Calculations on the reaction O-Mn(C5H5)* + H2O + H2O → O-Mn(OH)* + CpH + H2O (co-reactant's ligand exchange; following O-H* + MnCp2 → O-Mn(C5H5)* + CpH; the grafted Mn is bonded to one O and one OH of the surface) on low-cristobalite SiO₂(101) with 4.9 single silanol groups per square nanometre (A = 1.63 nm² per surface cell) with r2SCAN+rVV10 (remark: this method missed its lab check on barriers; a higher saddle may lie on the way; a second program differs on some of this step's energies; the reference surface isn't in its lowest form; the reference surface relaxed to a lower form) yield an activation barrier (from the adsorbed state) of 1.28 eV, a transition-state energy (relative to the separated reactants) of -0.50 eV, a reverse barrier (from the adsorbed products) of 0.59 eV and an overall barrier (largest rise from any state to a later one, desorption included) of 1.92 eV.
Calculations on H_i near the interface between amorphous SiO₂ and β-Ga₂O₃(2̄01) (0.1 Å into the β-Ga2O3 from interface 2, bonded to 1 O at charge +1, bonded to 1 Ga at charge -1) with HSE06 hybrid DFT (remark: one site in one model; one charge is only metastable; the H stays a proton, with its electrons on the stack's own atoms; this method missed its lab check; includes rebonding) yield a vertical level above valence band of β-Ga2O3 (charge 0 to +1) of 2.43 eV, a relaxation energy after the vertical transition (charge 0 to +1) of 2.97 eV and a mass-weighted displacement ΔQ between the charge states (+1/0) of 6.1 amu^½ Å.
Calculations on polar orthorhombic (Pca21) ZrO2 with Ba on 6.25% of the cation sites and compensating vacancies on 3.12% of the O sites (clamped to the polar phase's (111) plane at +2% biaxial strain, in its own lowest orientation, one quasi-random Zr30Ba2O62 cell) with HSE06 on r2SCAN+rVV10 geometries (remark: not checked against measurements; the polar phase is strongly distorted; the best-oriented polar phase is strongly distorted) yield a highest filled level relative to the polar Pca21 film's (aligned at the anions) of 0.00 eV and a lowest empty level relative to the polar Pca21 film's (aligned at the anions) of 0.00 eV.
With optB88-vdW//rev-vdW-DF2, we obtain for HCHO/Ni₂Al₃(101̄1) (Al-terminated) (remark: the same calculation in rev-vdW-DF2 missed its lab check on binding energies) a harmonic free energy of adsorption at 10 Pa (200 °C) of -1.37 eV, a harmonic free energy of adsorption at 10 Pa (300 °C) of -1.10 eV and a harmonic free energy of adsorption at 10 Pa (400 °C) of -0.84 eV.
Calculations on the aqueous cleavage of the Ge-H bond of GeH2(GeH3)-H (a cluster model of germanium) by acid hydrolysis with H3O⁺ (adduct-free direct pathway, 1 M etchant, 3 added explicit waters) with PBE0-D3(BJ)/SMD//B3LYP-D4 (remark: this method missed its lab check; the change with temperature is unreliable; ωB97M-V's barriers for Ge and SiGe are far above those from measured etch rates) yield a log10 of the Eyring rate per bond in s⁻¹ (80 °C, 1 mol/L of etchant) of -9.3 and a log10 of the Eyring rate per bond in s⁻¹ (160 °C, 1 mol/L of etchant) of -6.8.
With r2SCAN meta-GGA, we obtain for a vacant Ga site next to a Zn substitutional on Ga (VGa–ZnGa) in cubic GaAs (net magnetization 0 μB (q = -2), 1 μB (q = -3)) (remark: the same atoms are lower as another defect; the spin is unsure; the pair isn't bound at some charges; such barriers missed their lab check, and real ones can be far lower) a classical capture barrier from the configuration-coordinate curves (electron capture at charge -2) of 0.50 eV and a Marcus capture barrier (electron capture at charge -2) of 0.91 eV.
Calculations on the band of the antisymmetric C-H stretch of CH3 bonded to Si (4 modes per cell) at the reacting site after the step SiMe3* → SiMe2* + Me* (earlier: SiMe3(NMe2) dissociates at its bond to NMe2) on adsorbate-free Ir(111) (in-plane cell area of 1.0 nm²) with r2SCAN+rVV10 (remark: not checked against measurements; the product may have lower forms) yield an infrared intensity (per cell, field normal to the surface) of 12 km/mol.
With r2SCAN+rVV10//rev-vdW-DF2, we obtain for the reaction cyclo[C(CHCH)CHCHCHCH]* → CHCHCHCHCCHCH* on Ni/Si-terminated NiSi(010) (axes b < a < c) (remark: the same calculation in rev-vdW-DF2 missed its lab check) an activation barrier from the adsorbed reactant of 1.20 eV.
With r2SCAN meta-GGA, we obtain for a Zn atom (bonded to 5 O; 3.97 Å from the defect) at interstitial H (charge +1; as a hydroxyl; nearest metals Ga at 2.4 Å, Zn at 2.6 Å, Zn at 2.6 Å, Ga at 2.6 Å and Zn at 2.7 Å) in amorphous oxide of Ga and Zn in the atomic ratio 1:1 (remark: not checked against measurements; a learned potential made the glass; without the cell's charged background, about 0.2 eV higher per unit of positive charge; with the core hole its sign may differ) an initial-state Zn 1s binding-energy shift (relative to its element's mean in the defect-free film) of 0.23 eV and an initial-state Zn 1s binding-energy shift (relative to the same atom without the defect) of 0.39 eV.
Calculations on an In atom (neighbours O at 2.12, 2.18, 2.21 and 2.31 Å; H at 1.74 Å; nearest metal Ga at 3.02 Å; 1.74 Å from the defect) at an O vacancy with one H 2.1 Å away (charge -1; as H on metal; the missing O was bonded to 2 In and 1 Ga; the metals nearest to the vacant site are Ga at 1.5 Å, In at 1.7 Å, In at 2.3 Å, Ga at 3.8 Å and In at 3.9 Å) in amorphous In-Ga-Zn oxide (In:Ga:Zn = 2:1:1) with r2SCAN ΔSCF (remark: not checked against measurements; a learned potential made the glass; metals trap two of the electrons, and in HSE06 such forms are almost never as stable as charge +1; without the cell's charged background, about 0.2 eV higher per unit of positive charge) yield a core-level In 3d binding-energy shift (relative to its element's mean in the defect-free film) of 0.06 eV.
With r2SCAN ΔSCF on r2SCAN+rVV10 geometries, we obtain for an N atom (bonded to 2 C and Ta; one of 2 alike) of intact adsorbed Ta(NMe2)5 on adsorbate-free W(110) (surface coverage 0.88 nm⁻²) (remark: not checked against measurements; partly dissociated, with a bond stretched by over 18%; at best metastable, as a reacted form is lower; the hole is probably overscreened in this small cell; a charge-transfer final state, so the main line may lie higher) a core-level N 1s binding-energy shift (relative to N bonded to 2 C and Ta in gaseous Ta(NMe2)5, a mean over 5 such atoms, after adding the adsorbate-free surface's work function) of 0.05 eV and a final-state (screening) part of the N 1s shift (relative to N bonded to 2 C and Ta in gaseous Ta(NMe2)5, a mean over 5 such atoms, after adding the adsorbate-free surface's work function) of -1.77 eV.
Calculations on an F atom (bonded to C; F-C 1.34 Å; one of 2 alike) of intact adsorbed hexafluorobutadiene on bare Al(111) (coverage 0.91 per nm²) with RPBE ΔSCF on r2SCAN+rVV10 geometries (remark: not checked against measurements; at best metastable, as a reacted form is lower) yield a core-level F 1s binding-energy shift (relative to F bonded to C in gaseous C4F6, F-C 1.35 Å, after adding the adsorbate-free surface's work function) of -2.74 eV.